{"formula": "rhombohedral Nb2Zn3Ga", "sg": "R-3m", "case": "neutral Ga-on-Nb antisite, 24-atom cell, from the pure elements", "xc": "LDA", "remark": "doubtful: it includes the strain energy of another functional's geometry", "defect formation energy [eV]": 1.66}
{"formula": "rhombohedral Ti2NAs", "sg": "R3m", "case": "neutral Ti monovacancy (site 1 of 2), 28-atom cell, from the pure elements", "xc": "PBEsol", "defect formation energy [eV]": 3.91}
{"formula": "rock-salt LaSb", "sg": "Fm-3m", "case": "neutral Sb vacancy, 32-atom cell, Sb-rich", "xc": "PBEsol", "defect formation energy [eV]": 3.08}
{"formula": "orthorhombic Nb4GaTe6Se2", "sg": "Imm2", "case": "neutral Se monovacancy, 26-atom cell, from the pure elements", "xc": "PBEsol", "defect formation energy [eV]": 3.81}
{"formula": "Ag6ZnGa", "sg": "P4/mmm", "case": "neutral Zn vacancy, 32-atom cell, from the pure elements", "xc": "SOGGA", "remark": "doubtful: it includes the strain energy of another functional's geometry", "defect formation energy [eV]": 1.20}
{"formula": "hexagonal CaCu2Al", "sg": "P63/mmc", "case": "neutral Ca-on-Al antisite, 32-atom cell, from the pure elements", "xc": "SevenNet-l3i5 (machine-learned potential)", "defect formation energy [eV]": 1.92}
{"formula": "rhombohedral HfTeH2", "sg": "R3m", "case": "neutral H monovacancy (site 1 of 2), 64-atom cell, from the pure elements", "xc": "r2SCAN", "defect formation energy [eV]": 0.25}
{"formula": "GeSi7", "sg": "Pmn21", "case": "neutral Si interstitial, 32-atom cell, Si-rich", "xc": "LDA", "remark": "doubtful: it includes the strain energy of another functional's geometry", "defect formation energy [eV]": 3.22}
{"formula": "NbW3S7Se", "sg": "Cm", "case": "neutral S vacancy (site 6 of 7), 24-atom cell, from the pure elements", "xc": "r²SCAN+D3(BJ)", "defect formation energy [eV]": 3.18}
{"formula": "triclinic Pt8PdCu2", "sg": "P-1", "case": "neutral Cu monovacancy, 33-atom cell, from the pure elements", "xc": "HSE06", "remark": "doubtful: it includes the strain energy of another functional's geometry", "defect formation energy [eV]": 1.55}
{"formula": "NiGaSn", "sg": "F-43m", "case": "neutral Sn interstitial, 24-atom cell, from the pure elements", "xc": "HSE06", "remark": "doubtful: it includes the strain energy of another functional's geometry", "defect formation energy [eV]": 3.08}
{"formula": "tetragonal V14MoIr", "sg": "P4/mmm", "case": "neutral vanadium monovacancy (site 2 of 5), 32-atom cell, from the pure elements", "xc": "HSE06", "remark": "doubtful: it includes the strain energy of another functional's geometry", "defect formation energy [eV]": 2.41}
{"formula": "tetragonal YSc4Ir5", "sg": "P4/mmm", "case": "neutral Sc monovacancy (14-fold site), 40-atom cell, from the pure elements", "xc": "HSE06", "remark": "doubtful: it includes the strain energy of another functional's geometry", "defect formation energy [eV]": 4.45}
{"formula": "monoclinic Ca2Pd3Sb2", "sg": "C2/m", "case": "neutral Pd monovacancy (6-fold site), 28-atom cell, from the pure elements", "xc": "r²SCAN+SOC", "remark": "doubtful: it includes the strain energy of another functional's geometry", "defect formation energy [eV]": 1.17}
{"formula": "monoclinic ScSeS", "sg": "C2/m", "case": "neutral Sc monovacancy, 36-atom cell, from the pure elements", "xc": "r2SCAN", "defect formation energy [eV]": 6.66}
{"formula": "cubic Mg2Sc6N", "sg": "Fm-3m", "case": "neutral Mg-on-Sc antisite, 36-atom cell, from the pure elements", "xc": "r²SCAN+D3(BJ)-ATM", "defect formation energy [eV]": 0.50}
{"formula": "orthorhombic Pt7Cu5", "sg": "Pmm2", "case": "neutral Pt monovacancy (site 5 of 5), 36-atom cell, Cu-rich", "xc": "HSE06", "remark": "doubtful: it includes the strain energy of another functional's geometry", "defect formation energy [eV]": 1.19}
{"formula": "monoclinic Sc4In2AlN7", "sg": "C2/m", "case": "neutral Sc-on-In antisite, 42-atom cell, from the pure elements", "xc": "PET-MAD-S 1.6 (machine-learned potential)", "defect formation energy [eV]": -4.73}
{"formula": "trigonal In3GaAl4N8", "sg": "P3m1", "case": "neutral N monovacancy (site 7 of 8), 48-atom cell, from the pure elements", "xc": "r²SCAN+D4", "defect formation energy [eV]": 2.04}
{"formula": "trigonal Pb3Mn3P2TeO14", "sg": "P321", "case": "neutral Te-on-Pb antisite, 46-atom cell, from the pure elements", "xc": "vdW-DF2", "remark": "not the ground state; doubtful: it includes the strain energy of another functional's geometry", "defect formation energy [eV]": 3.15}
{"formula": "orthorhombic CaTi2IrO8", "sg": "Cmmm", "case": "neutral O self-interstitial, 24-atom cell, from the pure elements", "xc": "r2SCAN", "defect formation energy [eV]": 1.19}
{"formula": "ScZr4Ni5Sn5", "sg": "R3m", "case": "neutral Zr vacancy (site 4 of 4), 45-atom cell, from the pure elements", "xc": "HSE06", "remark": "doubtful: it includes the strain energy of another functional's geometry", "defect formation energy [eV]": 5.47}
{"formula": "hexagonal scandium antimonide", "sg": "P63/mmc", "case": "neutral Sb self-interstitial, 32-atom cell, Sb-rich", "xc": "PET-OMat-S (machine-learned potential)", "defect formation energy [eV]": 2.22}
{"formula": "K4ThO4", "sg": "C2/m", "case": "neutral Th-on-K antisite (4-fold site), 27-atom cell, from the pure elements", "xc": "PBEsol", "remark": "doubtful: the cell isn't fully relaxed", "defect formation energy [eV]": -2.72}
{"formula": "Ti5TaIr2", "sg": "P-4m2", "case": "neutral Ti vacancy (site 1 of 2), 32-atom cell, from the pure elements", "xc": "optB86b-vdW", "remark": "doubtful: it includes the strain energy of another functional's geometry", "defect formation energy [eV]": 2.79}
{"formula": "tetragonal CaCu2Bi2O4Se2", "sg": "I4/mmm", "case": "neutral Se monovacancy, 33-atom cell, from the pure elements", "xc": "r²SCAN+D3(BJ)", "defect formation energy [eV]": 1.78}
{"formula": "monoclinic Mg4CdZnO6", "sg": "C2/m", "case": "neutral Zn monovacancy, 48-atom cell, from the pure elements", "xc": "r²SCAN+D4", "defect formation energy [eV]": 5.35}
{"formula": "Ba2CdBi2", "sg": "Cmc21", "case": "neutral Ba vacancy (7-fold site), 30-atom cell, from the pure elements", "xc": "PET-MAD-S 1.6+D3(BJ) (machine-learned potential)", "defect formation energy [eV]": 3.65}
{"formula": "InGaAl2N4", "sg": "P3m1", "case": "neutral Al-on-Ga antisite (site 1 of 2), 48-atom cell, from the pure elements", "xc": "r2SCAN", "defect formation energy [eV]": -1.89}
{"formula": "Ag3VSe4", "sg": "P-43m", "case": "neutral Se-on-Ag antisite, 32-atom cell, from the pure elements", "xc": "HSE06", "remark": "doubtful: it includes the strain energy of another functional's geometry", "defect formation energy [eV]": 1.75}
{"formula": "trigonal Ta4Nb4CN3", "sg": "P3m1", "case": "neutral N self-interstitial, 48-atom cell, from the pure elements", "xc": "PBEsol", "defect formation energy [eV]": -1.62}
{"formula": "orthorhombic ordered NbAs0.375P0.625", "sg": "Cmm2", "case": "neutral P monovacancy (site 2 of 3), 32-atom cell, from the pure elements", "xc": "r2SCAN", "defect formation energy [eV]": 4.49}